Within LAK with a full core hole on r2SCAN geometries, an O atom (neighbours Ga at 1.93 Å (which has 3 O), Zn at 2.06 Å (5 O), In at 2.11 Å (6 O), In at 2.30 Å (6 O); 3.07 Å from the defect) at an O vacancy (charge 0; the missing O was bonded to 1 In, 1 Ga and 1 Zn; nearest metals Ga at 1.7 Å, Zn at 1.9 Å, In at 2.4 Å, Zn at 3.0 Å and Zn at 3.5 Å) in amorphous oxide with a metal composition of In:Ga:Zn = 4:2:3 (1 eV broadening, energies calibrated against the measured ZnO peak) (remark: such values missed their lab check; a learned potential made the glass) is found to have an O K-edge onset energy (σ = 0.25 Mb) of 531.97 eV, a centre of gravity of the oxygen K-edge X-ray absorption spectrum over 528–548 eV of 538.55 eV, a location of the 1st of 2 maxima in the O K-edge absorption cross-section of 533.7 eV and an O K-edge NEXAFS peak energy (2nd peak out of 2) of 538.1 eV.

a shorted capacitor of polar (Pca21) HfO2 (001) between Mo(110) electrodes (8 cation planes thick, bcc Mo strained to fit the film, abrupt single-domain model, polarization counted from cubic fluorite, with 1 O removed for each outermost cation at its top interface, polarized toward the top interface) was studied in LDA on r2SCAN+rVV10 geometries (remark: not checked against measurements; an energy is sensitive to the k-mesh; includes any change in the interface's reconstruction), where its O extraction energy from the stoichiometric interface (μO from O2 at 0 K, no correction applied) equals 5.03 eV per O removed.

An O atom (neighbours Ga at 1.87 Å (which has 3 O), Ga at 1.89 Å (4 O), Zn at 2.05 Å (4 O); 2.21 Å from the defect) at an O vacancy holding one H (charge -1; as H on metal; the missing O was bonded to 1 In, 1 Ga and 1 Zn; nearest metals Zn at 1.7 Å, In at 2.0 Å, Ga at 2.6 Å, Ga at 3.4 Å and Ga at 3.6 Å) in amorphous InGaZnO4 generated with a cooling rate of 3 K/ps was studied in HSE06 ΔSCF on r2SCAN geometries (remark: not checked against measurements; a learned potential made the glass; metals trap two of the electrons, and in HSE06 such forms are almost never as stable as charge +1; without the cell's charged background, about 0.2 eV higher per unit of positive charge), where its core-electron binding energy shift ΔCEBE of O 1s from the O mean in the defect-free film equals -0.30 eV.

The reaction O-H* + O-Ta(NtBu)(NEt2)2* → (O)2Ta(NtBu)(NEt2)* + HNEt2 (later ligand exchange; following O-H* + Ta(NtBu)(NEt2)3 → O-Ta(NtBu)(NEt2)2* + HNEt2; the grafted Ta is bonded to one O and one OH of the surface) on hydroxylated hexagonal La2O3(0001) with a surface OH concentration of 10.0 × 10¹⁴ cm⁻² (1.20 nm² supercell) was studied in RPBE//r2SCAN+rVV10 (remark: r2SCAN+rVV10 missed its lab check on barriers; may be largely strain; other bonds change too; the path ends above the lowest product, and the step's own rise may be far lower), where its overall barrier height, largest energy difference between any state and a later, higher one, counting desorption equals 0.79 eV.